Calculated properties

At the r2SCAN+rVV10 level, HfCl4 on CH3-passivated amorphous SiO2 with 4.1 Si-bound CH3 groups per square nanometre (molecular adsorption, coverage 0.69 nm⁻²) (remark: not checked against measurements; one small patch, and a learned potential made the glass; at best metastable, as a reacted form is lower in r2SCAN+rVV10) shows an energy of adsorption, negative when adsorption is favorable of -0.93 eV.

At the RPBE//rev-vdW-DF2 level, an additional CH3 on Rh(111) already covered with 7.9 CH3/nm² (lateral cell area: 1.01 nm²) (remark: the same calculation in rev-vdW-DF2 missed its lab check on clean surfaces; the layer rearranges into a higher form than its reference, and a lower one may exist; the search may have missed a lower arrangement of the layer) shows an Ead (negative = bound) of -0.41 eV and an adsorption energy relative to that on the clean surface (positive = destabilized) of 1.00 eV.

At the RPBE-D3//r2SCAN+rVV10 level, C2H2 adsorbed on Si(100)-(2×1), with one Cl on each dimer atom (coverage 0.85 per nm², intact) (remark: not checked against measurements; at best metastable, as a reacted form is lower in r2SCAN+rVV10) shows an energy of adsorption, negative when adsorption is favorable of -0.14 eV.

At the vdW-DF2 level, InMe3 adsorbed on TiN(111), with a full layer of NH in the places of the next N (coverage 1.08 per nm², intact) (remark: not checked against measurements; an idealized termination) shows an energy of adsorption, negative when adsorption is favorable of -0.55 eV.

At the optB88-vdW//rev-vdW-DF2 level, N2H4 adsorbed on Mo(110) precovered with 12.5 NH per nm² (1.12 nm² cell) (remark: the same calculation in rev-vdW-DF2 missed its lab check on clean surfaces) shows an Ead (negative = bound) of -0.77 eV and an adsorption energy relative to that on the clean surface (positive = destabilized) of 0.94 eV.

According to optB88-vdW//rev-vdW-DF2, SiClF3 adsorbate on Ru/Si-terminated RuSi(110) in the CsCl structure (remark: the same calculation in rev-vdW-DF2 missed its lab check) has an Ead (negative = bound) of -0.35 eV and an energy of formation from HF(g), SiH4(g), HCl(g) and H2(g) of -5.17 eV.

According to vdW-DF2, MoO2Cl2 on Co(0001)-(1×1)-H with H in fcc hollow sites (molecular adsorption, coverage 1.19 nm⁻²) (remark: not checked against measurements) has an energy of adsorption, negative when adsorption is favorable of -0.39 eV.

At the rev-vdW-DF2 level, HF adspecies on the Si-terminated (011) surface of PtSi (cell axes b < a < c) (remark: this method missed its lab check) shows an Ead (negative = bound) of -0.23 eV.

According to RPBE-D3//r2SCAN+rVV10, benzene adsorbed on bare monoclinic WO3(001) (molecular adsorption, coverage 0.92 nm⁻²) has an energy of adsorption, negative when adsorption is favorable of -0.62 eV.

According to rev-vdW-DF2, H2O2 on an initially clean (110) surface of NiAl (molecular adsorption, coverage 1.08 nm⁻²) (remark: the same calculation in r2SCAN+rVV10 missed its lab check; at best metastable, as a reacted form is lower in r2SCAN+rVV10) has an energy of adsorption, negative when adsorption is favorable of -0.70 eV.

According to rev-vdW-DF2, Al(C2H5)Cl2* on Al/Rh-terminated RhAl(110) (remark: this method missed its lab check) has an Ead (negative = bound) of -1.94 eV and an E_f (vs. Al(s), CH4(g), HCl(g), H2(g)) of -2.69 eV.

At the vdW-DF2 level, Al(NMe2)3 adsorbed on Ru(0001), with a quarter layer of O in hcp hollows (2×2) (molecular adsorption, coverage 0.99 nm⁻²) (remark: not checked against measurements; counts from the monomer, though the vapour can be largely dimers) shows an energy of adsorption, negative when adsorption is favorable of -2.24 eV.